Simulation summary

Task: estimate the r²SCAN+rVV10//rev-vdW-DF2 result for CHCH<sub>2</sub>OH* + O* -> CCH<sub>2</sub>OH* + OH* on Ru (0001) (remark: the same calculation in rev-vdW-DF2 missed its lab check).
Answer: E<sub>act</sub> vs. separately adsorbed reactants 1.59 eV

Q: What does r²SCAN+rVV10//rev-vdW-DF2 give for CH<sub>2</sub>C(C)O* + O* -> CHC(C)O* + OH* on Rh (211) (remark: the same calculation in rev-vdW-DF2 missed its lab check; the slab's lower magnetic state isn't used)?
A: The E<sub>act</sub> vs. separately adsorbed reactants is 1.76 eV.

Task: estimate the optB88-vdW//rev-vdW-DF2 result for CH<sub>3</sub>C(O)CHCHCHCH* + O* -> CH<sub>2</sub>C(O)CHCHCHCH* + OH* on Ir (211) (remark: the same calculation in rev-vdW-DF2 missed its lab check; the barrier may be too low, as DFT didn't follow the whole path).
Answer: E<sub>act</sub> vs. separately adsorbed reactants 1.15 eV

Q: What does rev-vdW-DF2 give for the elementary step ScI3* + AlCl2* → AlCl2I* + ScI2* on Al/Sc-terminated Al3Sc(111) (remark: this method missed its lab check; the barrier may be too low, as DFT didn't follow the whole path; a lower minimum lies just before the saddle; the top lies below the separated reactants or products)?
A: The E<sub>act</sub> vs. separately adsorbed reactants is 0.43 eV.

Task: estimate the rev-vdW-DF2 result for the reaction MoCp(CO)2(NO)* + H* → Mo(CO)2(NO)* + CpH* on Mo(321) (remark: this method missed its lab check; only an estimate, as no saddle converged; further bonds break past the saddle).
Answer: E<sub>act</sub> vs. separately adsorbed reactants 1.33 eV

Task: estimate the optB88-vdW//rev-vdW-DF2 result for the elementary step TiHF<sub>3</sub>* + H* ⟶ TiF<sub>3</sub>* + H<sub>2</sub>* on Al-terminated γ-phase TiAl(110) (remark: the same calculation in rev-vdW-DF2 missed its lab check; the saddle is only one stage's, and another may be higher; DFT didn't follow the whole path).
Answer: E<sub>act</sub> vs. separately adsorbed reactants 1.37 eV

Task: estimate the rev-vdW-DF2 result for the surface reaction AlH<sub>3</sub>Cl(ads) + TaCl<sub>4</sub>(ads) → TaHCl<sub>4</sub>(ads) + AlH<sub>2</sub>Cl(ads) on Al-terminated Al<sub>3</sub>Ta(110) (remark: this method missed its lab check; the program warned about an electronic state; a lower path, on which other bonds change too, may exist).
Answer: E<sub>act</sub> vs. separately adsorbed reactants 0.93 eV

Task: estimate the r²SCAN+rVV10//rev-vdW-DF2 result for the conversion of Ti(N(CH<sub>3</sub>)<sub>2</sub>)(NH) + H to Ti(NH) + HN(CH<sub>3</sub>)<sub>2</sub> (all species adsorbed) on the N/Ti termination of TiN(100) (remark: the same calculation in rev-vdW-DF2 missed its lab check; the saddle is only one stage's, and another may be higher; DFT didn't follow the whole path).
Answer: E<sub>act</sub> vs. separately adsorbed reactants 1.73 eV

Task: estimate the r²SCAN+rVV10//rev-vdW-DF2 result for CH<sub>2</sub>CHCH<sub>2</sub>O* + O* -> CH<sub>2</sub>CHCHO* + OH* on Cu (111) (remark: the same calculation in rev-vdW-DF2 missed its lab check).
Answer: E<sub>act</sub> vs. separately adsorbed reactants 0.88 eV

Q: What does rev-vdW-DF2 give for the reaction TiI4* + Si* → TiI3* + SiI* on Si/Ti-terminated C54-TiSi2(131) (axes a < b < c) (remark: this method missed its lab check; close to its periodic image, so may depend on the cell's size)?
A: The E<sub>act</sub> vs. separately adsorbed reactants is 1.15 eV.